{"compound": "dyscrasite (Ag3Sb)", "space_group": "#25", "system": "+2% [001] uniaxial strain, lateral dimensions fixed", "method": "DFT (r2SCAN)", "mean distance to the nearest neighbour [Å]": 2.931, "shortest distance from Ag to its first shell of neighbours [Å]": 2.903, "longest distance from Ag to its first shell of neighbours [Å]": 3.284}
{"compound": "GeBi4Te7", "space_group": "#164", "system": "pressure: 2 GPa", "method": "GFN1-xTB (tight binding)", "remark": "without LO-TO splitting", "top optical phonon [cm⁻¹]": 198}